When H_i in a-In-Ga-Zn-O (In:Ga:Zn = 2:2:1) (simulation cell of 168 atoms, sample ID 4) is calculated with HISS + transition-state theory with r2SCAN prefactors (remark: a learned potential made the glass; the activation energy is too high, to judge by measurements), the log10 of the diffusion pre-exponential factor D$_{0}$ in cm²/s, charge state +1, 100 to 400 °C is -1.7.

We ran r2SCAN with half a core hole on an O atom (neighbours Ga at 1.90 Å (which has 4 O), Zn at 2.02 Å (4 O), In at 2.10 Å (5 O), Zn at 2.41 Å (5 O); 2.47 Å from the defect) at an O vacancy (charge 0; the missing O was bonded to 1 In, 1 Ga and 2 Zn; nearest metals Zn at 1.6 Å, Zn at 1.7 Å, In at 2.2 Å, Ga at 2.4 Å and Zn at 2.8 Å) in amorphous mixed oxide of indium, gallium and zinc in the atomic proportions 1:3:6 (spectral broadening 1 eV, measured ZnO peak used as the energy calibration standard) (remark: such values missed their lab check; a learned potential made the glass) and found that its O K-edge absorption onset at a cross section of 0.25 Mb is 531.22 eV, its normalized first moment of the O K-edge XAS spectrum over 528–548 eV is 538.65 eV, its O K-edge XAS peak position (1st of 2 peaks) is 534.4 eV and its O K-edge photoabsorption peak location (no. 2 of 2) is 539.9 eV.

When one impact of a neutral 50 eV Ar atom on clean (100) surface of TiN (incident at 55° from the normal, on a line that passes 1.00 Å from N at the top and 0.68 Å from Ti 0.2 Å below the top, slab at 0 K, depths below the host's highest atom, negative above it) is calculated with r2SCAN molecular dynamics (remark: one trajectory, not a mean), the increase in potential energy at t = 26 fs is 3.32 eV, the increase in potential energy at t = 30.5 fs is 8.58 eV, the increase in potential energy at t = 44.7 fs is 18.30 eV, the increase in potential energy at t = 59.2 fs is 12.73 eV, the increase in potential energy at t = 76.9 fs is 15.00 eV and the increase in potential energy at t = 94.6 fs is 13.38 eV.

When w-GaN:Nd with Nd at 25% of cation sites (zero external stress, single Ga$_{36}$Nd$_{12}$N$_{48}$ SQS cell, lowest-lying free (unconstrained) switching path found, 48-f.u. cell) is calculated with PBEsol (remark: not checked against measurements; the saddle is unconfirmed), the ferroelectric switching energy barrier is 68.3 meV per formula unit.

When the (C$_\text{O}$–Li$_\text{i}$) defect complex in alpha-quartz SiO$_{2}$ (charge 0, spin 1/2, about C1 symmetry, nucleus: O with 2 Si at 1.61 to 1.62 Å, 2.8 Å from the atom with the most spin) is calculated with r2SCAN on HSE06 geometries (remark: in a test radical the isotropic part was over 25% off the all-electron value), the isotropic ¹⁷O HFCC is -4.53 MHz and the uniaxial hyperfine constant b of the oxygen-17 nucleus (A∥ = a + 2b) is -5.55 MHz.

When the reaction GeH4(g) + H* → GeH3* + H2(g) (exchange with a surface group; the molecule's Ge atom gives one of its own H atoms to the leaving group, and takes the surface's) at a surface Sn atom next to Ge on H-terminated Ge(001)-(2×1) (surface supercell of 2.56 nm²) is calculated with ωB97M-V//r2SCAN+rVV10 with a CCSD(T) cluster correction (remark: not checked against measurements), the adsorption energy before reaction (negative if bound) is -0.27 eV.

When a freestanding ZrO$_{2}$ membrane with (100) faces and 6 cation layers, derived from the polar oIII polymorph (Pca2_1) (Ga-doped in the second cation plane, 2 Zr replaced and 1 O removed per 1×2 cell of 51 Å², no adsorbates, polar axis c) is calculated with r2SCAN+rVV10 (remark: not checked against measurements; includes the doped film's leaving its phase), the average effective coordination number of Ga is 3.95, the average Ga bond length is 1.860 Å, the average Bader charge on the gallium atoms is 1.92 e, the minimum distance between gallium atoms is 4.81 Å, the distance from the O vacancy to the nearest Ga atom is 2.46 Å and the mean bond-vector change far from the dopant atoms is 0.39 Å.

When an O atom (bonded to 1 In and 3 Zn; 3.51 Å from the defect) at an O vacancy (charge +2; the missing O was bonded to 4 Zn; nearest metals Zn at 1.9 Å, Zn at 2.1 Å, Zn at 2.4 Å, Zn at 2.9 Å and Zn at 2.9 Å) in amorphous InZnO_x (In/Zn = 1/3) is calculated with HSE06 on r2SCAN geometries (remark: such values missed their lab check; a learned potential made the glass), the C_Q(¹⁷O) is -2.61 MHz.

We ran LAK on r2SCAN geometries on an O atom (neighbours Ga at 1.83 Å (which has 3 O), Zn at 1.91 Å (4 O), Zn at 1.97 Å (4 O); 3.16 Å from the defect) at an O vacancy holding one H (charge 0; as H on metal; the missing O was bonded to 1 Ga and 2 Zn; nearest metals Ga at 1.9 Å, Zn at 1.9 Å, Zn at 2.2 Å, Zn at 3.4 Å and Ga at 3.8 Å) in non-crystalline InGaZnO$_{4}$ (remark: not checked against measurements; a learned potential made the glass; it may ionize in a larger cell; this form is never the stable one in HSE06) and found that its Fermi contact coupling A$_{iso}$ of ¹⁷O is -87.0 MHz, its principal ¹⁷O hyperfine coupling constant of smallest magnitude is -78.0 MHz, its principal value of A(¹⁷O) with the second-largest magnitude is -78.0 MHz and its principal ¹⁷O HFCC (largest in magnitude) is -107 MHz.

We ran HSE06 on an N vacancy near the interface of SiO2 on Si3N4 (model 2) (2.2 Å into the amorphous Si3N4 from interface 2, at a site bonded to 3 Si) (remark: one site in one model; a metastable level; the glass itself may hold the carrier; not converged with the cell's size; this method missed its lab check; includes rebonding) and found that its vertical CTL (+2 → +1) referenced to the VBM of a-Si$_{3}$N$_{4}$ is 1.79 eV, its reorganization energy in the final charge state, q = +2 → +1 is 1.44 eV and its mass-weighted displacement ΔQ between charge states +2 and +1 is 3.3 amu^½ Å.

We ran HSE06 on an O vacancy near the interface in Al$_{2}$O$_{3}$/SiO$_{2}$/Si(001) (depth 0.9 Å in a-SiO$_{2}$ from interface 4, the lower face of Si(001), with 2 Si nearest neighbours) (remark: one site in one model; includes a wider rearrangement of the stack; not converged with the cell's size; this method missed its lab check) and found that its effective correlation energy U (negative for negative-U behavior), charge state +1 is -2.21 eV.

When interstitial O near the SiO$_{2}$/4H-SiC interfaces on both polar faces (model 3) (4.6 Å into the 4H-SiC from interface 1 (4H-SiC Si face (0001) against SiO$_{2}$), q=0 bonding 1 C + 1 Si, q=-2 bonding 3 Si) is calculated with TASK (remark: one site in one model; one charge is only metastable; the same calculation in HSE06 missed its lab check), the E(0/-1) − E$_{V}$ in terms of the 4H-SiC valence band edge is 3.28 eV.

We ran HSE06 on Co on La's site in hexagonal La2O3 in P-3m1 (charge 0, spin 2, about Cs symmetry, nucleus: O with 1 Co at 1.95 Å and 3 La at 2.35 to 2.36 Å, 1.95 Å from the atom with the most spin) and found that its p contribution to the site's PAW-sphere spin magnetisation is 0.141 electrons.

We ran HSE06 on the (V$_\text{P}$–H$_\text{i}$) defect complex in zinc-blende InP in F-43m, no. 216 (charge +1, spin 1/2, about Cs symmetry, nucleus: In with 4 P at 2.56 to 2.57 Å, 4.26 Å from the atom with the most spin) (remark: this charge is never the stable one; the isotropic part lacks core polarization) and found that its ¹¹⁵In hyperfine A-tensor eigenvalue with the smallest absolute value is 109 MHz, its indium-115 hyperfine tensor eigenvalue with the second-largest absolute value is 111 MHz and its largest-magnitude principal value of the ¹¹⁵In hyperfine tensor is 128 MHz.

When the reaction tmm* → CH2C(CH)CH2* + H* on Hf/N-terminated HfN(100) (tmm: trimethylenemethane) is calculated with rev-vdW-DF2 (remark: not checked against measurements), the reaction energy E$_{rxn}$, non-interacting separate adsorbates is 0.86 eV.

We ran HSE06 ΔSCF on an Al atom (bonded to 4 N at 1.85 to 2.13 Å; 2.0 Å from the defect's centre; 3.3 Å into the Al0.25Ga0.75N from the interface at the Ga face (0001) of GaN) at interstitial H (charge +1; 5.3 Å into the Al0.25Ga0.75N from the interface at the Ga face (0001) of GaN) in a stack of fully strained Al$_{0.25}$Ga$_{0.75}$N epilayer on GaN(0001) (remark: atoms' shifts narrowly missed their lab check; one small model of the interface; the alloy is an ordered stand-in; the frozen core made Al's shifts 12% off in test molecules) and found that its Al 2p core-level shift relative to the same atom in the defect-free structure is 0.98 eV.

When SiH$_{3}$SiHSiH$_{3}$ on Si-terminated CoSi$_{2}$(111) with a preadsorbed CO density of 3.6 × 10¹⁴ cm⁻² (A = 1.12 nm²) is calculated with r2SCAN+rVV10//rev-vdW-DF2 (remark: the same calculation in rev-vdW-DF2 missed its lab check on clean surfaces; an adsorbed state may be short-lived; a bond is so stretched that an adsorbate may be little more than its pieces), the E$_{ads}$ − E$_{ads}$(clean surface), positive if weaker is 0.98 eV.

When the reaction Ti(N(CH3)2)2Cl2* → Ti(N(CH3)2)Cl2* + N(CH3)2* on Si-terminated C54-TiSi2(111) precovered with 13.9 H per nm² (A = 1.36 nm²) is calculated with r2SCAN+rVV10//rev-vdW-DF2 (remark: the same calculation in rev-vdW-DF2 missed its lab check on clean surfaces' barriers; the surface itself rearranges; the layer rearranges into a higher form than its reference, and a lower one may exist; may include a further rebuilding of the surface; getting through the layer probably has a higher barrier; it binds differently on the clean surface), the E$_{TS}$(covered) − E$_{TS}$(clean), both relative to the gas phase is 1.01 eV.

When O$_{2}$ adsorbed on fluorinated anatase TiO$_{2}$(001) with 4.7 terminal F per nm² (molecular adsorption, coverage 0.78 nm⁻²) is calculated with r2SCAN+rVV10 (remark: the real surface's reconstruction is left out), the energy cost of deforming the surface to its adsorbed geometry is 0.00 eV, the ΔE$_{def}$ of the adsorbate is 0.00 eV, the interaction energy of the deformed adsorbate and surface is -0.17 eV, the non-local van der Waals contribution to the adsorption energy is -0.10 eV, the change in zero-point vibrational energy on adsorption is 0.02 eV and the top harmonic vibrational wavenumber of the adsorbate is 1619 cm^-1.

When an H atom (neighbours Ga at 1.53 Å (which has 3 O), In at 2.42 Å (5 O); nearest O at 2.45 and 2.56 Å; H at 2.17 Å) at an O vacancy holding two H (charge 0; as two H on metals; the missing O was bonded to 2 In and 2 Ga; nearest metals In at 1.9 Å, Ga at 2.1 Å, In at 2.1 Å, Ga at 2.9 Å and Ga at 3.4 Å) in amorphous InGaO_x (In/Ga = 2/1) is calculated with HSE06 on r2SCAN geometries (remark: such values missed their lab check, which had only other elements; a learned potential made the glass; includes a lasting rearrangement of the glass), the ²H quadrupolar coupling constant (C_Q) is 0.084 MHz and the quadrupolar asymmetry is 0.09.

We ran r2SCAN+rVV10 on cluster of 5 Pd atoms on Pt(111) (lowest-energy isomer identified, without surface reaction) (remark: this method missed its lab check; the program warned about an electronic state; this method wrongly makes the bulk metal magnetic) and found that its energy per metal atom referenced to the bulk phase of the metal is 0.43 eV.

We ran PBEsol on HSE06 geometries on an Au$_\text{Al}$ center in wurtzite AlN (charge -1, spin 1/2, about C3v symmetry, nucleus: Al with 4 N at 1.86 to 1.91 Å, 3.11 Å from the atom with the most spin, mean of 3 alike) (remark: the isotropic part lacks core polarization) and found that its isotropic component of the aluminum-27 hyperfine interaction is -9.59 MHz and its b(²⁷Al) = (A$_{∥}$ − A$_{iso}$)/2 is -0.44 MHz.

We ran r2SCAN+rVV10 on the removal of one surface atom as Mo(g) on N/Mo(211) with 2.1 N atoms nm⁻² adsorbed on the originally clean surface (cell area 0.97 nm²) (remark: not checked against measurements; an upper bound; its electronic state is in doubt; r2SCAN+rVV10's magnetism here may be an artefact) and found that its minimum removal energy over the sites sampled, any ligands coming from the surface is 6.88 eV.

We ran PBEsol on HSE06 geometries on Tc on Ga's site in zinc-blende GaP in F-43m (charge -1, spin 1/2, about C3v symmetry, nucleus: P with 1 Tc at 2.33 Å and 3 Ga at 2.34 Å, 2.33 Å from the atom with the most spin) (remark: the isotropic part lacks core polarization; in a test radical the isotropic part was over 25% off the all-electron value) and found that its A$_{iso}$(³¹P) is 35.3 MHz and its axial hyperfine parameter b of phosphorus-31 (with A∥ = a + 2b) is 18.3 MHz.

When the gas-phase ligand exchange Sc(C2H5)2Br + Zn(C2H5)2 → Sc(C2H5)3 + Zn(C2H5)Br is calculated with ωB97X-D3(BJ), the Sc–Br bond distance (reacting bond, first reactant) is 2.49 Å, the Sc-Br Mayer BO (reacting bond, reactant 1) is 0.93, the q$_{Hirshfeld}$(Sc) in the first reactant is 0.52 e, the d(Zn–C) of the reacting bond in the second reactant is 1.96 Å, the Mayer bond order of the reacting Zn-C bond in the second reactant is 0.97 and the zinc partial charge in reactant 2 (Hirshfeld scheme) is 0.48 e.

We ran HSE06 on interstitial B in stibnite Sb2S3 in Pnma (with the pure elements as reservoirs) (remark: a lower state may be missing; not checked against measurements) and found that its defect formation energy at mid-gap is 0.33 eV, its thermodynamically stable charge state at E$_{F}$ = E$_{VBM}$ + E$_{g}$/2 is 1 e, its charge-state +3 formation energy (E$_{F}$ at the VB maximum) is -2.25 eV, its charge-state +1 formation energy (E$_{F}$ at the VB maximum) is -0.58 eV and its charge-state -1 formation energy (E$_{F}$ at the VB maximum) is 2.43 eV.

We ran r²SCAN on the Ge-O pair (Ge on Cu's site and interstitial O) in Cu in Fm-3m (108-site supercell) and found that its distance between the germanium and oxygen atoms in the most energetically favorable arrangement found is 4.02 Å.

When O at a vacancy of Pt near Pt on Al's site in Pt$_{2}$Al$_{3}$ in P-3m1, no. 164 (on one Al 2d site) is calculated with PBEsol + defect scattering theory (remark: not checked against measurements), the isotropic average of the dilute-limit defect resistivity per at.% is 37.5 μΩ cm per at.%.

When the band of the up-and-down vibration of H bonded to three Ru (one mode per cell) at the reacting site after the step Pt(MeCp)Me3 → C9H15Pt* + H* (Pt(MeCp)Me3 dissociates at a C-H bond of the ring's methyl) on bare Ru(0001) (1.0 nm² cell) is calculated with PBEsol (remark: not checked against measurements; the product may have lower forms), the infrared band strength per cell for out-of-plane polarisation is 0.1 km/mol.

When a regular Al-Sn bond near the interface of amorphous Al2O3 on SnO(001) (0.7 Å into the SnO from interface 1, total charge 0, reaction: Al-Sn + HCl → Al-Cl + H-Sn) is calculated with HISS (remark: one path at one site in one model; not checked against measurements), the forward reaction barrier is 1.26 eV, the reverse barrier is 0.84 eV and the ΔE$_{rxn}$ is 0.42 eV.

When *SiHF$_{2}$ → *SiF$_{2}$ + *H on Mo$_{5}$Si$_{3}$(110) (Si-terminated) is calculated with rev-vdW-DF2 (remark: not checked against measurements), the reaction energy E$_{rxn}$, non-interacting separate adsorbates is -0.04 eV.

We ran binary-encounter-Bethe (BEB) theory on G0W0 levels//ωB97X-D3(BJ) on gaseous Cu(O2CH)2 (name: bis(formato)copper) (remark: not checked against measurements) and found that its total ionization cross section at an incident electron energy of 100 eV is 12.9 Å², its total ionization cross section at an incident electron energy of 200 eV is 11.6 Å², its total ionization cross section at an incident electron energy of 500 eV is 7.74 Å² and its total ionization cross section at an incident electron energy of 1000 eV is 4.97 Å².